Computed values

When a vacant N site paired with a substitutional Mg impurity at the Al site in wurtzite aluminum nitride (charge -1, spin 1/2, about Cs symmetry, nucleus: N with 4 Al at 1.88 to 1.90 Å, 1.9 Å from the atom with the most spin) is calculated with PBEsol on HSE06 geometries, the isotropic part of the nitrogen-14 hyperfine tensor is 24.0 MHz, the ¹⁴N anisotropic hyperfine constant b (A∥ = a + 2b) is 2.16 MHz, the ¹⁴N nuclear quadrupole coupling constant is -0.03 MHz and the net unpaired spin inside the atomic Voronoi polyhedron is 0.051 electrons. When Hg on Ga's site in wurtzite GaN [P63mc] (charge +1, spin 1, about Cs symmetry, nucleus: N with 3 Ga at 1.91 to 1.95 Å and 1 Hg at 2.12 Å, 3.57 Å from the atom with the most spin, mean of 2 alike) is calculated with PBEsol on HSE06 geometries, the isotropic part of the nitrogen-14 hyperfine tensor is 1.35 MHz, the ¹⁴N anisotropic hyperfine constant b (A∥ = a + 2b) is 2.09 MHz, the ¹⁴N nuclear quadrupole coupling constant is 0.77 MHz and the net unpaired spin inside the atomic Voronoi polyhedron is 0.128 electrons. When N on the B site paired with a substitutional Mg impurity at the B site in h-boron nitride [P63/mmc] (at the measured lattice, charge +2, spin 1/2, about C1 symmetry, nucleus: N with 2 B at 1.43 Å and 1 Mg at 1.97 Å, with the most spin) is calculated with DD-PBE0 on HSE06 geometries, the isotropic part of the nitrogen-14 hyperfine tensor is 39.5 MHz, the ¹⁴N anisotropic hyperfine constant b (A∥ = a + 2b) is 33.7 MHz, the ¹⁴N nuclear quadrupole coupling constant is 4.18 MHz and the net unpaired spin inside the atomic Voronoi polyhedron is 0.660 electrons. When C on Si's site next to Ti on Si's site in beta-Si3N4 [P63/m] (charge -3, spin 1/2, about C1 symmetry, nucleus: N with 2 Si at 1.67 Å and 1 Ti at 2.04 Å, 2.04 Å from the atom with the most spin) is calculated with DD-PBE0 on HSE06 geometries, the isotropic part of the nitrogen-14 hyperfine tensor is -4.38 MHz, the ¹⁴N anisotropic hyperfine constant b (A∥ = a + 2b) is -0.53 MHz, the ¹⁴N nuclear quadrupole coupling constant is 1.21 MHz and the net unpaired spin inside the atomic Voronoi polyhedron is 0.014 electrons.